Computed values

Nb2W4PtAl (space group No. 6) | r2SCAN+rVV10 (remark: doubtful: it includes the strain energy of another functional's geometry) | mixing energy relative to W6PtAl and Nb6PtAl in the Pm-3 structure: 45.85 meV/atom